First-principles data

Rh3PtAl4 intermetallic (space group No. 47), at 6 GPa by DFT-PBEsol (remark: without LO-TO splitting) → highest phonon wavenumber at q = 0 (without LO–TO splitting) 351 cm^-1
Ba3ZnO (barium zinc oxide) (space group No. 221), on the lattice of Ca3ZnO by DFT-HSE06 → frequency of the lowest Γ-point optical mode (negative values denote imaginary frequencies) -81.62 cm^-1
Ti2N2Se (space group No. 164) by DFT-HSE06 → mean density of states in a window of roughly ±0.2 eV centred on EF 0.054 states/eV per atom
SnO2 (tin oxide) (space group No. 182) by DFT-PBEsol → formation energy -1.29 eV per atom; vs experimental value: SnO2 (rutile, P42/mnm): formation enthalpy = -138.8 kcal/mol
Al5P4Sb (space group I-4) by DFT-PBEsol → directionally averaged long-wavelength refractive index 3.045
ordered In0.6Al0.4P (space group No. 160) by DFT-PBEsol (remark: doubtful) → static εr 12.4
In3Al4P7 (indium aluminum phosphide) (space group No. 160), +3.6% uniaxial strain along [1-100], other dimensions held by DFT-PBEsol → avg. NN distance rNN 2.418 Å, smallest first-neighbour distance of indium 2.517 Å, maximum first-shell In–neighbour separation r_max 2.566 Å
Cs2PbH4 (cesium lead hydride) (space group No. 139) by revTPSS → cell volume per atom 24.3 Å^3/atom